Calculated properties

formula & space group & case & theory & remark & result & observed \\
\hline
VTiHf4N4 & Cm & - & r2SCAN & - & mean bond length at the Ti site for 3-fold coordination 2.039 Å; mean bond length at the V site for 3-fold coordination 2.022 Å & - \\
Y2Mg & Cmcm & (001) surface plane, t_film = 13.5 Å & HSE06 & doubtful: it includes the strain energy of another functional's geometry & specific surface energy 1.00 J/m2 & - \\
Ni2HfCa & P4/mmm & cadmium substituting for calcium, with 12.5% cadmium & r2SCAN & - & unit-cell parameter a 3.213 Å; cell length c 6.810 Å; average bond length at the dopant site (14 nearest neighbors) 3.109 Å; change in cell volume per atom -1.522 % & - \\
Mo4Ti3HfC8 & P2/m & neutral hafnium antisite on the titanium site (site 2 of 2), 32-atom cell, chemical potentials of the pure elements & r2SCAN-L & doubtful: it includes the strain energy of another functional's geometry & formation energy E_f 0.13 eV & - \\
TlBaAs & P3m1 & (11-20) surface plane, t_film = 11.5 Å & HSE06 & - & calculated direct band gap 1.231 eV & - \\
CeKSiS4 & P21/m & nitrogen substituting for sulfur (site 2 of 3), with 6.25% nitrogen & LDA+U & - & total magnetization of the cell 3 μB; largest local spin magnetic moment μ_spin 0.993 μB & - \\
NiPd2CoFe4 & P4mm & (110) surface plane, t_film = 3.7 Å & r2SCAN & doubtful: it includes the strain energy of another functional's geometry & specific surface energy 2.10 J/m2 & - \\
vanadium & Im-3m & lutetium on a lattice site, 1-in-32 replacement & r2SCAN & - & electronic density of states near the Fermi level (within about 0.4 eV) 1.550 states/eV per atom & - \\
AlIn4N5 & Cm & (010) surface plane, t_film = 5.1 Å & r2SCAN & - & specific surface energy 1.68 J/m2 & - \\
Rh5FeTi2B2 & P4/mbm & copper substituting for rhodium (14-fold site), 1-in-20 replacement & r2SCAN & - & substitutional energy 1.32 eV & - \\
Zn7S5Se2 & Imm2 & neutral missing selenium atom, 28-atom cell, chemical potentials of the pure elements & r2SCAN+D3(BJ)-ATM & - & formation energy E_f 4.01 eV & - \\
Lu3Sc3Al2N & Fmm2 & - & N12 & - & electronic density of states near the Fermi level (within about 0.4 eV) 0.813 states/eV per atom; ΔE_mix vs. Fm-3m Sc6Al2N and Fm-3m Lu6Al2N 12.54 meV per atom & - \\
zinc-blende cadmium sulfide & - & - & rVV10 & - & bulk modulus B0 56 GPa & CdS (greenockite, P63mc): bulk modulus 62.7 GPa (single crystal, 298 K, adiabatic) \\
Au4Ga3Sn3 & P3m1 & neutral Au-on-Sn antisite (site 1 of 3), 40-atom cell & r2SCAN & - & mean outward NN displacement Δr around the defect 0.047 Å; maximum host-atom displacement Δr_max 0.194 Å & - \\
ScLaAs2Te2 & Pmn21 & - & PBEsol & - & ΔEf -1.16 eV atom⁻¹ & - \\
GaZn2CaSi & I-4m2 & (100) surface plane, t_film = 4.0 Å & r2SCAN & - & specific surface energy 0.86 J/m2 & - \\
Hg11InCa20 & Cmm2 & - & r2SCAN & - & electronic density of states near the Fermi level (within about 0.4 eV) 0.822 states/eV per atom & - \\
Mn4ScP2 & P42/mnm & - & LDA & doubtful: it includes the strain energy of another functional's geometry & ΔEf -0.85 eV atom⁻¹ & - \\
Co3Ti5 & P63/mcm & neutral missing titanium atom (8-fold site), 32-atom cell, Co-rich growth conditions & PBEsol & - & formation energy E_f 0.84 eV & - \\
HgCdTl4Se4 & P2/m & - & PBEsol+D3 & doubtful & CBM effective mass 0.33 m_e & - \\
ZnSrBaP2 & Cmc21 & (110) surface plane, t_film = 8.2 Å & BLYP & doubtful: it includes the strain energy of another functional's geometry & specific surface energy 0.66 J/m2 & - \\
Ba2VS4 & P21/m & Nb substituting for V, 1 in 4 & PBEsol & - & substitutional energy 0.11 eV & - \\
In2GaAl3Sb6 & P1 & neutral Sb vacancy (site 3 of 3), 36-atom cell, from the pure elements & HSE06 & doubtful: it includes the strain energy of another functional's geometry & formation energy E_f 3.45 eV & - \\
AlInCd3O6 & R3m & neutral missing cadmium atom (site 3 of 3), 33 atoms per supercell & PBEsol & doubtful: the moment doesn't fit the electron count, so bands are partly filled on this k-mesh & calculated largest Eg near the Fermi energy 0.306 eV; calculated gap between the highest occupied and lowest unoccupied levels 0.000 eV & - \\
CrW4V5 & P4/mmm & (110) surface plane, t_film = 6.4 Å & HSE12s & - & calculated energy gap 0.00 eV & - \\
HgSr2Ge & Fm-3m & (110) surface plane, t_film = 8.2 Å & r2SCAN & - & specific surface energy 0.66 J/m2 & - \\
Cu2Hf & P6/mmm & silver substituting for copper, 1-in-24 replacement & r2SCAN & - & electronic density of states near the Fermi level (within about 0.4 eV) 0.515 states/eV per atom & - \\
WIr3 & - & (100) film, about 9 Å thick ({0001} on the underlying hexagonal axes), with Ni for the outermost Ir & HSE06 & - & electronic density of states near the Fermi level (within about 0.2 eV) 0.544 states/eV per atom & - \\
CdI2-type nickel dioxide & - & palladium substituting for nickel, 1-in-18 replacement & r2SCAN+D3(BJ) & - & unit-cell parameter a 2.789 Å; cell length c 4.385 Å; average bond length at the dopant site (6 nearest neighbors) 1.968 Å; change in cell volume per atom 0.957 % & - \\
BiSc6O12 & R-3 & - & SG4 & - & electronic density of states near the Fermi level (within about 0.4 eV) 0.571 states/eV per atom & - \\
In3CuAg3 & P63/mmc & (10-10) surface plane, t_film = 14.4 Å & rev-vdW-DF2 & - & work function 4.22 eV & - \\
SnV2TaS8 & P2/m & indium substituting for vanadium (site 2 of 2), 1-in-4 replacement & LDA & doubtful: it includes the strain energy of another functional's geometry & substitutional energy 1.80 eV & - \\